When aluminum vacancy near the interface of (0001)-oriented Al0.25Ga0.75N with Al2O3 (Al0.25Ga0.75N (000-1) N-face against Al2O3, interface 2, 4.1 Å into Al0.25Ga0.75N, site bonded to 4 N) is calculated with TASK (remark: one site in one model; a metastable level in HSE06; a broken-symmetry spin state; the same calculation in HSE06 missed its lab check), the thermodynamic charge transition level ε(+1/0) referenced to the Al0.25Ga0.75N valence band maximum is 0.20 eV.
We ran r2SCAN on an Al vacancy near the interface of Si3N4 on the polar faces of Al0.25Ga0.75N (3.2 Å into the Al0.25Ga0.75N from interface 1, the metal face, (0001), of Al0.25Ga0.75N against Si3N4, site bonded to 4 N) (remark: one site in one model; a nearby site is lower; a lower state of another sort isn't counted; the defect moves or rebonds away from this site; the same calculation in HSE06 missed its lab check) and found that its thermodynamic charge transition level ε(-2/-3) referenced to the Al0.25Ga0.75N valence band maximum is 1.78 eV.
When an Al vacancy near the interface of SiO2 on the polar faces of Al0.25Ga0.75N (3.1 Å into the Al0.25Ga0.75N from interface 1, the metal face, (0001), of Al0.25Ga0.75N against SiO2, site bonded to 4 N) is calculated with HSE06 (remark: one site in one model; the defect moves or rebonds away from this site; not converged with the cell's size; an unsure charge correction; this method missed its lab check), the thermodynamic charge transition level ε(+4/+3) referenced to the Al0.25Ga0.75N valence band maximum is 0.28 eV, the conduction band minimum of Al0.25Ga0.75N minus the (+4/+3) charge transition level is 3.44 eV, the Et − Ev (+4/+3), a-SiO2 is 1.21 eV and the trap level (+4/+3) below EC of a-SiO2 is 6.26 eV.